DFT results

According to r²SCAN shifted to the HSE06 gap, V2FeRuAs2 in Pm has a refractive index n along [010] at λ = 589 nm of 6.79, a refractive index for 589 nm light polarised at an angle of 32° to the a-axis of 6.83 and a refractive index (589 nm, 22° from c) of 7.02.

At the r2SCAN level, Sc5MgAl6 in Immm (remark: metallic, and in good metals electrons carry most of the heat) shows a Pugh's ratio B/G of 1.88, a longitudinal wave speed cL of 6.66 km s⁻¹, a shear wave velocity of 3.72 km s⁻¹, an average elastic wave velocity vm of 4.14 km s⁻¹, a ΘD of 462 K and a lower limit of lattice thermal conductivity of 1.1 W/m-K.

According to r²SCAN+rVV10, KNa2AlP2 in Ibam has a K 3p electron count per atom (filled states) of 6.0, a band center ε_3p − E_VBM of occupied K states of -14.72 eV, an Al 3p electron count per atom (filled states) of 1.9, a P 3p electron count per atom (filled states) of 4.4 and a band center ε_3p − E_VBM of occupied P states of -1.60 eV.

When Rb2Cu(SO4)2·6H2O (P21/c) is measured, the density is 2.57 g/cm³. According to r2SCAN, Tutton salt Rb2Cu(SO4)2·6H2O has a modulus of elasticity in shear of 10.2 GPa, a Young's modulus E of 27.1 GPa, a Poisson's coefficient ν of 0.33, a density of 2.61 g/cm3, a bulk modulus (K) of 26.6 GPa and a Ranganathan–Ostoja-Starzewski anisotropy index of 0.79.

According to r2SCAN, LiAuAl in P63/mmc has a plasma frequency of 7.29 eV, a Fermi velocity vF (rms) of 10.9 ×10⁵ m/s, a ρλ of 10.4 ×10⁻¹⁶ Ω m², a min. plasma freq. of 7.20 eV, a plasma frequency along the direction where it is highest of 7.45 eV and a figure of merit ρλ along the optimal transport axis of 10.3 ×10⁻¹⁶ Ω m².

At the r2SCAN level, RbAu4Ga4 in I4/m shows a Ga 4p electron count per atom (filled states) of 2.3 and a centre of gravity of the occupied Ga 4p states with respect to the Fermi energy of -3.91 eV.

At the r²SCAN+U level, RbNi2F6 in Fd-3m shows an interband ε2 at 0.5 eV of 12, an interband ε2 at 0.75 eV of 3.5, an interband ε2 at 1 eV of 1.8, an interband ε2 at 1.25 eV of 0.40, an interband ε2 at 1.5 eV of 0.07 and an interband ε2 at 2 eV of 0.32.

According to r²SCAN+rVV10, CoMn5Se12 in C2/m has a ⟨q_Bader⟩(Co) of 0.60 e, a ⟨q_Bader⟩(Mn) of 1.14 e and a ⟨q_Bader⟩(Se) of -0.52 e.